Q: What does r2SCAN+rVV10 give for LaB₂N₃(0001) (space group P6₃/mcm)?
A: The ionization potential (IP) is 1.75 eV.

Task: estimate the r2SCAN+rVV10 result for the (111) surface of AcInTe2 (space group Fm-3m).
Answer: ionization potential (IP) 4.62 eV

Task: estimate the r2SCAN+rVV10 result for the (101) surface of demicheleite-(Cl) (BiSCl) (space group Pnma).
Answer: ionization potential (IP) 6.42 eV

Q: What does r2SCAN+rVV10 give for the (0001) surface of PbO2 (space group P-3m1)?
A: The ionization potential (IP) is 8.24 eV.

Task: estimate the rev-vdW-DF2 result for TlBaOBr(100) (space group C2/m).
Answer: ionization potential (IP) 5.48 eV

Q: What does r2SCAN+rVV10 give for CaYCuCl₆(0001) (space group P312)?
A: The ionization potential (IP) is 5.52 eV.

Q: What does r2SCAN+D4 give for a (001)-oriented surface of HfNI (hafnium nitride iodide) (space group P4/nmm)?
A: The ionization potential (IP) is 6.01 eV.

Task: estimate the r2SCAN+rVV10 result for the (0001) surface of Ge3WN6 (space group P-31m).
Answer: ionization potential (IP) 6.66 eV

Q: What does r2SCAN+rVV10 give for HgU₂O₇(111̄) (space group C2/m)?
A: The ionization potential (IP) is 7.29 eV.

Task: estimate the r2SCAN+D4 result for the (010) surface of ZnSbO2Cl (space group Cmcm).
Answer: ionization potential (IP) 8.16 eV

Q: What does r2SCAN+rVV10 give for α-anhydrous magnesium chloride(0001) (space group R3̄m)?
A: The ionization potential (IP) is 8.47 eV.

Q: What does r²SCAN give for Tl₂Sn₃O₇(001) (space group P1̄)?
A: The ionization potential (IP) is 5.66 eV.

Task: estimate the r²SCAN result for K₂BeO₂(001) (space group P2₁/c).
Answer: ionization potential (IP) 1.91 eV

Q: What does r²SCAN give for the (10-12) surface of Mg2BeF6 (space group P-31m)?
A: The ionization potential (IP) is 9.49 eV.

Q: What does r2SCAN+rVV10 give for AuInCl₆(001) (space group C2)?
A: The ionization potential (IP) is 7.86 eV.

Q: What does r2SCAN+D4 give for a (0001)-oriented surface of BN (boron nitride) (space group P3₁12)?
A: The ionization potential (IP) is 5.95 eV.

Task: estimate the r2SCAN+D4 result for a (001)-oriented surface of LuOI (lutetium oxide iodide) (space group P4/nmm).
Answer: ionization potential (IP) 6.39 eV

Task: estimate the r2SCAN+rVV10 result for BaBe₂N₂(001) (space group I4/mcm).
Answer: ionization potential (IP) 1.29 eV

Task: estimate the r2SCAN+rVV10 result for Cs₂YbI₂Br₂(001) (space group I4/mmm).
Answer: ionization potential (IP) 2.53 eV

Q: What does r2SCAN+rVV10 give for BaW₂S₇(001) (space group C2)?
A: The ionization potential (IP) is 6.86 eV.

Q: What does r2SCAN+rVV10 give for a (0001)-oriented surface of CaZrO₃ (calcium zirconium trioxide) (space group R3̄)?
A: The ionization potential (IP) is 4.41 eV.

Q: What does r2SCAN+rVV10 give for a (100)-oriented surface of AcP (actinium phosphide) (space group Fm3̄m)?
A: The ionization potential (IP) is 3.73 eV.

Task: estimate the r2SCAN+rVV10 result for Li₂Ce₄N₄Se₃(0001) (space group R3m).
Answer: ionization potential (IP) 3.92 eV

Q: What does r2SCAN+D4 give for a (0001)-oriented surface of ThNF (thorium nitride fluoride) (space group R3̄m)?
A: The ionization potential (IP) is 4.21 eV.

Q: What does r2SCAN+rVV10 give for zinc blende ZnSe(110) (space group F4̄3m)?
A: The ionization potential (IP) is 5.95 eV.
Measurements on it find an ionisation energy of 6.82 eV ((110) face, photothreshold).

Task: estimate the r2SCAN+rVV10 result for a (011̄2)-oriented surface of RhF₃ (rhodium(III) fluoride) (space group R3̄c).
Answer: ionization potential (IP) 7.85 eV

Task: estimate the r²SCAN result for the (0001) surface of Tl2Si4O9 (space group P-3).
Answer: ionization potential (IP) 5.40 eV

Task: estimate the r²SCAN result for a (112̄0)-oriented surface of NaF (sodium fluoride) (space group P6₃/mmc).
Answer: ionization potential (IP) 6.87 eV

Task: estimate the r2SCAN+rVV10 result for dolomite-type barium titanium borate(101̄4).
Answer: ionization potential (IP) 6.21 eV

Task: estimate the r2SCAN+rVV10 result for YCuOSe(102) (space group P4/nmm).
Answer: ionization potential (IP) 4.01 eV

Task: estimate the r2SCAN+rVV10 result for a (110)-oriented surface of SbO(PO₄) (space group C2/c).
Answer: ionization potential (IP) 9.34 eV

Q: What does r2SCAN+rVV10 give for alpha-quartz silicon(IV) oxide(011̄1)?
A: The ionization potential (IP) is 8.35 eV.
When SiO2 (amorphous) is measured, the ionisation energy is 9.4 eV.